RuAsSe in P21 | r2SCAN meta-GGA | formation energy per atom: -0.52 eV per atom